{"compound": "low-density a-InGaZnO₄ (ρ = 4.75 g/cm³)", "system": "O atom (bonded to 1 In, 1 Ga and 2 Zn at 1.84 to 2.30 Å), defect-free, quenched sample 3", "method": "LAK on r2SCAN geometries", "remark": "such values missed their lab check; a learned potential made the glass; the sign means little, as η is near 1", "quadrupole coupling C_Q of ¹⁷O [MHz]": 1.55}